{"compound": "freestanding HfO2 membrane with (101) faces and 8 cation layers, derived from the polar oIII polymorph (Pca2_1)", "system": "polar axis c, with 3 H2O taken up on each face per 36 Å² cell", "method": "r2SCAN+rVV10", "remark": "not checked against measurements; it may have no barrier to the lower form; only metastable", "average M–H2O bond length for H2O attached to 1 metal center at the P− surface [Å]": 2.26, "⟨q_Bader⟩ for H2O coordinated by 1 cation on the negative polar face [e]": 0.01}